Calculated properties

When the reaction IrCp(CO)2* → Ir(cyclo[CCHCHCHCH])(CO)2* + H* on Ir(111) is calculated with harmonic transition-state theory on r²SCAN+rVV10//rev-vdW-DF2 (remark: the same calculation in rev-vdW-DF2 missed its lab check on barriers; an adsorbate's ring lies on the surface, and has nearly left its metal), the decadic logarithm of the forward rate coefficient in s⁻¹ at 200 °C is 7.9, the decadic logarithm of the forward rate coefficient in s⁻¹ at 300 °C is 8.9, the decadic logarithm of the forward rate coefficient in s⁻¹ at 400 °C is 9.6 and the log10 of the reverse rate coefficient in s⁻¹ per surface site at 300 °C, for unit coverages of the reacting species is 3.5.
When RhCl(PF₃)₂* → RhCl(PF₃)* + PF₃* on CO/Rh(211) (CO precoverage = 7.3 nm⁻²) (cell cross-section 1.78 nm^2) is calculated with harmonic transition-state theory on RPBE//rev-vdW-DF2 (remark: it may split as it lands; may be too fast, as any rise to the separated fragments isn't counted), the decadic logarithm of the forward rate coefficient in s⁻¹ at 200 °C is 10.0, the decadic logarithm of the forward rate coefficient in s⁻¹ at 300 °C is 10.4 and the decadic logarithm of the forward rate coefficient in s⁻¹ at 400 °C is 10.7.
When the reaction AlH3(N(CH3)3)* → AlH2(N(CH3)3)* + H* on Al/Ir-terminated IrAl(110) precovered with 15.6 Ir per nm² (cell cross-section 1.02 nm^2) is calculated with harmonic transition-state theory on r²SCAN+rVV10//rev-vdW-DF2 (remark: the same calculation in rev-vdW-DF2 missed its lab check on clean surfaces' barriers; a bond is so stretched that an adsorbate may be little more than its pieces; an adsorbed state may be short-lived; it may split as it lands; may be too fast, as any rise to the separated fragments isn't counted), the decadic logarithm of the forward rate coefficient in s⁻¹ at 200 °C is 11.0, the decadic logarithm of the forward rate coefficient in s⁻¹ at 300 °C is 11.3 and the decadic logarithm of the forward rate coefficient in s⁻¹ at 400 °C is 11.6.
When the reaction CH3CH2I* → CH3CHI* + H* on Ru(0001) precovered with 9.8 O per nm² (1.02 nm² cell) is calculated with harmonic transition-state theory on r²SCAN+rVV10//rev-vdW-DF2 (remark: the same calculation in rev-vdW-DF2 missed its lab check on clean surfaces' barriers; the layer rearranges into a higher form than its reference, and a lower one may exist), the decadic logarithm of the forward rate coefficient in s⁻¹ at 200 °C is -0.2, the decadic logarithm of the forward rate coefficient in s⁻¹ at 300 °C is 1.9, the decadic logarithm of the forward rate coefficient in s⁻¹ at 400 °C is 3.5 and the log10 of the reverse rate coefficient in s⁻¹ per surface site at 300 °C, for unit coverages of the reacting species is 5.2.
When the reaction CH3CH2I* → CH3CHI* + H* on Mo(110) precovered with 10.7 O per nm² (1.12 nm² cell) is calculated with harmonic transition-state theory on r²SCAN+rVV10//rev-vdW-DF2 (remark: the same calculation in rev-vdW-DF2 missed its lab check on clean surfaces' barriers; the layer has a lower arrangement that the search missed; the layer rearranges into a higher form than its reference, and a lower one may exist; further bonds break past the saddle), the decadic logarithm of the forward rate coefficient in s⁻¹ at 200 °C is 1.2, the decadic logarithm of the forward rate coefficient in s⁻¹ at 300 °C is 3.1 and the decadic logarithm of the forward rate coefficient in s⁻¹ at 400 °C is 4.5.
When the reaction CH2OH* → CHOH* + H* on Al-terminated NiAl(100) is calculated with harmonic transition-state theory on RPBE//rev-vdW-DF2, the decadic logarithm of the forward rate coefficient in s⁻¹ at 200 °C is -0.3, the decadic logarithm of the forward rate coefficient in s⁻¹ at 300 °C is 2.1, the decadic logarithm of the forward rate coefficient in s⁻¹ at 400 °C is 3.8 and the log10 of the reverse rate coefficient in s⁻¹ per surface site at 300 °C, for unit coverages of the reacting species is 4.3.
We ran harmonic transition-state theory on r²SCAN+rVV10//rev-vdW-DF2 on Al(CH₃)₂Cl* → Al(CH₃)Cl* + CH₃* on Al/Ru-terminated RuAl(110) (remark: the same calculation in rev-vdW-DF2 missed its lab check on barriers; it probably has a faster way to split; the slab's lower magnetic state isn't used) and found that its decadic logarithm of the forward rate coefficient in s⁻¹ at 200 °C is 11.7, its decadic logarithm of the forward rate coefficient in s⁻¹ at 300 °C is 11.8, its decadic logarithm of the forward rate coefficient in s⁻¹ at 400 °C is 11.9, its log10 of the reverse rate coefficient in s⁻¹ per surface site at 300 °C, for unit coverages of the reacting species is 9.1 and its log10 of the reactive sticking probability at 300 °C is 0.0.
We ran harmonic transition-state theory on RPBE//rev-vdW-DF2 on ZrCpCl3* + Al(CH₃)₂Cl* → ZrCpCl2* + Al(CH₃)₂Cl₂* on Al-terminated D0_23-ZrAl₃(110) (remark: further bonds break past the saddle) and found that its log10 of the forward rate coefficient in s⁻¹ per surface site at 200 °C, for unit coverages of the reactants is -1.0, its log10 of the forward rate coefficient in s⁻¹ per surface site at 300 °C, for unit coverages of the reactants is 1.3, its log10 of the forward rate coefficient in s⁻¹ per surface site at 400 °C, for unit coverages of the reactants is 2.8 and its log10 of the reverse rate coefficient in s⁻¹ per surface site at 300 °C, for unit coverages of the reacting species is -4.1.